Simulation summary

orthorhombic SrPtO3 (Imma) was studied in r2SCAN0, where its calculated lowest direct band-gap energy E_dir equals 2.322 eV. Within PBE0-1/3, trigonal ordered Hf0.75Zr0.25Se2 (P-3m1) (at a pressure of 1 GPa) is found to have a calculated lowest direct band-gap energy E_dir of 2.884 eV. monoclinic ordered Hf0.5Zr0.5S1.5Se0.5 (Pm) ([001] axis strained uniaxially by -1%) was studied in r2SCAN+D3(BJ), where its calculated lowest direct band-gap energy E_dir equals 1.260 eV. rhombohedral BaIn2SnO6 (R3) was studied in LDA, where its calculated lowest direct band-gap energy E_dir equals 1.194 eV. monoclinic GaAl5P5As (Cm) (at a pressure of 1 GPa) was studied in HSE06, where its calculated lowest direct band-gap energy E_dir equals 2.533 eV. Within PBEsol0, Nowotny–Juza lithium zinc phosphide is found to have a calculated lowest direct band-gap energy E_dir of 3.123 eV. Within GW (G₀W₀@HSE06), tetragonal VNO5 (P4/nmm) is found to have a calculated lowest direct band-gap energy E_dir of 3.845 eV. Within r2SCANh, rhombohedral Ga2Al5P4Sb3 (R3m) is found to have a calculated lowest direct band-gap energy E_dir of 0.618 eV. Within B1WC, tetragonal RbBr2 (I4/mmm) is found to have a calculated lowest direct band-gap energy E_dir of 3.263 eV. Within LC-ωPBE, monoclinic Y2C3N6 (C2/m) (+2.4% biaxial (001) strain at constant perpendicular cell length) is found to have a calculated lowest direct band-gap energy E_dir of 8.998 eV, a strain energy Es of 8.945 meV atom⁻¹ and a mean biaxial stress (tension positive) of 4.481 GPa. monoclinic Ga2S2Se (Cc) (-3% biaxial strain parallel to (001)) was studied in mTASK, where its calculated lowest direct band-gap energy E_dir equals 3.294 eV. Within HSEsol, LaAuS2 (P21/m) (+3.6% uniaxial strain along [100]) is found to have a calculated lowest direct band-gap energy E_dir of 2.252 eV.